DFT results

With DFT-PBEsol, we obtain for wurtzite AlN with Sr on 4.17% of the cation sites and Sn on 4.17% of the cation sites (stress-free, one quasi-random Al44Sr2Sn2N48 cell, single domain) (remark: the same calculation in r2SCAN+rVV10 missed its lab check) a d33 of 6.9 pm/V, a d31 of -2.8 pm/V, a d15 of -4.0 pm/V and a thin-film piezoelectric coefficient d33,f along c, substrate-clamped of 5.01 pm/V.